Computed values

[DFT-LDA] BaRhPtIn2 (space group P4/nmm), neutral Pt vacancy, 30-atom cell: density of states within about 0.4 eV of the Fermi level = 0.522 states/eV per atom
[HSE] CuClI (100) surface (space group P-1, No. 2), 16.2 Å film: density of states within about 0.2 eV of the Fermi level = 0.571 states/eV per atom
[GGA-PBEsol] Sc2SbSe (001) surface (space group Pmmn, No. 59), 13.8 Å film: density of states within about 0.2 eV of the Fermi level = 0.544 states/eV per atom
[GGA-PBEsol] AcAlS3 (space group C2/m, No. 12), tellurium-on-sulfur substitution (next to 2 Al), 1 in 18: theoretical widest gap near the Fermi level = 1.528 eV, theoretical gap between filled and empty levels = 1.528 eV
[GGA-PBEsol] BaSrTa2O7 (space group Immm, No. 71), fluorine-on-oxygen substitution (site 4 of 5), 1 in 28 (remark: doubtful: the cell isn't fully relaxed): substitution energy = 0.5 eV
[GGA-PBEsol] LaYPt2 (space group Amm2), (010) surface, 5.7 Å film: density of states within about 0.2 eV of the Fermi level = 0.804 states/eV per atom
[HSE03] Ag4Cu3 (space group I4mm, No. 107), neutral silver vacancy defect (next to 8 Ag and 5 Cu), 35-atom cell: density of states within about 0.4 eV of the Fermi level = 0.242 states/eV per atom
[GGA-PBEsol] TiTaMoIr (space group F-43m, No. 216): elastic constant C44 = 102.3 GPa, Poisson's ratio (Hill average) = 0.292, longitudinal speed of sound in a polycrystal = 5.470 km/s, transverse speed of sound in a polycrystal = 2.966 km/s, elastic Debye temperature = 396.1 K
[DFT-LDA] Ti4SnC2P (11-20) surface (space group P-6m2, No. 187), 4.7 Å film (remark: doubtful: it includes the strain energy of another functional's geometry): surface energy = 2.6 J/m2
[evGW0@r²SCAN] LaTaN2O (space group Pmc2_1, No. 26), carbon-on-nitrogen substitution (4-fold site), 1 in 16: theoretical gap between filled and empty levels = 0.747 eV
[r²SCAN] Hf4CuGa (space group P4/mcc, No. 124): lattice constant a = 6.607 Å, lattice constant c = 5.243 Å
[HSE] Ba5Ca (space group Amm2, No. 38), neutral calcium antisite on the barium site (site 1 of 5), 36-atom cell: density of states within about 0.4 eV of the Fermi level = 1.359 states/eV per atom
[HSEsol] WPtAu (100) surface (space group P4/nmm, No. 129), 6.9 Å film (remark: doubtful: it includes the strain energy of another functional's geometry): surface energy = 2.6 J/m2
[GGA-PBEsol] UAs (space group Fm-3m, No. 225), neutral uranium vacancy defect, 32-atom cell: mean outward shift of the defect site's first shell of neighbours = -0.054 Å, largest shift of a host atom = 0.054 Å
[HSE12s] Co4PtNi (11-20) surface (space group P6/mmm, No. 191), 8.0 Å film: theoretical band gap = 0.0 eV
[HISS] Pd2Sn3 (space group P6_3/mmc, No. 194): density of states within about 0.2 eV of the Fermi level = 0.255 states/eV per atom